When gaseous Al2(C2H6NO)2(Et)4 (C2H6NO has SMILES NCC[O-]) (from the crystal with space group P21/c, 2 formula units per primitive cell) is calculated with rev-vdW-DF2, the dipole moment is 0.00 D, the lowest harmonic frequency is 33 cm^-1, the average aluminum–oxygen bond length is 1.910 Å, the average aluminum–carbon bond length is 1.999 Å and the average aluminum–nitrogen bond length is 2.250 Å.
We ran HSE06-D3(BJ)//r2SCAN+rVV10 on the reaction CH3* + H* → CH4(g) (recombinative desorption) at two bonded surface atoms (Al-CH3 and N-H) on otherwise clean GaN(10-10) surface (A = 1.32 nm² per surface cell) (remark: r2SCAN+rVV10 missed its lab check on barriers) and found that its activation energy is 1.97 eV.
We ran RPBE//rev-vdW-DF2 on the reaction Al(CH3)F* → AlF* + CH3* on Al-terminated Al3Ti(110) (remark: the top lies below the separated reactants or products) and found that its reaction barrier measured from the adsorbed reactant is 0.53 eV.
We ran r2SCAN with semicore states on an O atom (bonded to 1 In, 1 Ga and 1 Zn at 1.94 to 2.06 Å) in amorphous indium gallium zinc oxide with an atomic ratio of In:Ga:Zn = 2:1:1 (melt-quench model no. 1, without defects) (remark: such values missed their lab check; a learned potential made the glass) and found that its C_Q(¹⁷O) is 4.59 MHz.